Computed values

AlBN2 [Imm2, No. 44], uniaxially strained by +0.8% along [010]
functional: PBE+D3(BJ)
calculated Eg (direct): 2.719 eV

HfSi3C2Ge2 [Pm, No. 6]
functional: DFT (PBE)
DOS near EF (about ±0.2 eV): 0.275 states/eV per atom